Calculated properties

compound  symmetry  case  method  result
AuCuPt  Cmcm  -  r2SCAN  shortest Pt–Cu bond length 2.65 Å; shortest Cu–Au bond length 2.74 Å
RuLuNaH6  F-43m  99Ru Mössbauer effect  r2SCAN  ruthenium isomer shift referenced to metallic ruthenium -0.08 mm/s; Ru quadrupole interaction eQV_zz 0.00 mm/s
Y3NaSiS7  P63  -  r2SCAN  ΔH_f -1.85 eV/atom
LiMnFeF6  P321  -  r2SCAN+U  mean atomic volume 11.2 Å^3/atom
Mn2Te3Se  Pm  -  r2SCAN+rVV10  incompressibility 36 GPa
Zr3Mn2Al6  Pmmn  -  r2SCAN  magnetic moment per atom 0.00 μ_B/atom
AlBe2LiS4  I-42m  -  r2SCAN  electron mass m* in the basal (ab) plane 0.37 mₑ; electron m* (∥ c) 0.63 mₑ
InMn2AgS4  I-42m  -  r2SCAN  S quadrupolar coupling constant C_Q (absolute value) 10.2 MHz; maximum sulfur nuclear quadrupole resonance (NQR) frequency 5.12 MHz
GeAs2Se4  R-3m  -  GW (G0W0@r2SCAN)  theoretical smallest valence-to-conduction band separation at the same k-point 0.86 eV; Z(VBM) 0.76; quasiparticle weight at the conduction band minimum 0.77; theoretical SOC-corrected band gap 0.74 eV; theoretical direct band gap with SOC 0.80 eV
AuPd2Ti  P4/mmm  -  r2SCAN  V_zz(Ti) 2.22 ×10²¹ V/m²; η_Q(Ti) 0.00; Ti quadrupolar coupling constant C_Q (absolute value) 13.3 MHz; maximum titanium nuclear quadrupole resonance (NQR) frequency 2.84 MHz; V_zz(Pd) -5.58 ×10²¹ V/m²; η_Q(Pd) 0.00
IrTi3S8  R-3m  -  r2SCAN+rVV10  mean Bader charge on titanium atoms 1.83 e; mean Bader charge on iridium atoms 0.60 e; mean Bader charge on sulfur atoms -0.76 e
RbLiTcCl6  P-31c  -  r2SCAN+rVV10  electron effective mass m* 14.00 mₑ